| Formula | Symmetry | Method | Hill-averaged shear modulus G$_{H}$ [GPa] | Young's modulus E in the Hill approximation [GPa] | ω$_{max}$(Γ) of the simulation cell [1/cm] | ΔH$_{mix}$ relative to Li$_{2}$SiSe$_{3}$ (Cc) and Li$_{2}$SiS$_{3}$ (Cc) [meV/atom] | VRH Poisson's ratio | Polycrystalline longitudinal elastic wave velocity v$_{l}$ [km/s] |
|---|---|---|---|---|---|---|---|---|
| Li$_{4}$S$_{5}$SeSi$_{2}$ | P1, #1 | SevenNet-l3i5 (machine-learned potential) | 14.09 | 36.17 | 559.4 | -2.184 | 0.284 | 4.646 |